DFT-r2SCAN gives AgIrO4 (P-1) a DOS at E_F with SOC of 0.32 per eV per atom.

r2SCAN+rVV10 gives ZrNb2Te6 (C2/m, No. 12) a computed band gap of 0.00 eV.

DFT-r2SCAN predicts that La2YMgC (P4/mmm, No. 123) has an electron occupation of the 5d subshell per lanthanum atom of 2.3, a lanthanum 5d band centre (filled states only, Fermi level at zero) of -1.25 eV, an electron occupation of the 4f subshell per lanthanum atom of 0.1, a lanthanum 4f band centre (filled states only, Fermi level at zero) of -1.04 eV, an electron occupation of the 4d subshell per yttrium atom of 1.9 and an electron occupation of the 2p subshell per carbon atom of 3.3.

DFT-r2SCAN gives ScMo13P9 (P-6m2, No. 187) a lightness (L*) of 79, a CIELAB a* of 0.00, a b* (CIELAB color) of 1 and a CIELAB chroma C* of 1.

DFT-r2SCAN gives Ra2InTaO6 (Fm-3m) a formation enthalpy of -2.90 eV/atom.

DFT-r2SCAN gives Eu(OH)At (Pnma) a zz component of the Eu electric-field-gradient tensor in its principal axis system of 16.9 ×10²¹ V/m², a europium electric field gradient (EFG) asymmetry parameter of 0.68, a magnitude of e²qQ/h at the Eu site of 368 MHz, a highest ν_NQR(Eu) of 103 MHz, a zz component of the O electric-field-gradient tensor in its principal axis system of 12.6 ×10²¹ V/m² and an oxygen electric field gradient (EFG) asymmetry parameter of 0.00.

r2SCAN+rVV10 gives RbGaI2 (R-3m) a distance to the convex hull of 130 meV per atom, a cohesive energy of 2.65 eV/atom, a theoretical density of 4.09 g/cm³ and a DFT+SOC formation energy of -0.949 eV/atom.

r2SCAN+rVV10 predicts that RbKNiH6 (P3m1, No. 156) has an electron occupation of the 1s subshell per hydrogen atom of 1.3 and a VBM-referenced center of mass of the occupied H 1s partial DOS of -1.42 eV.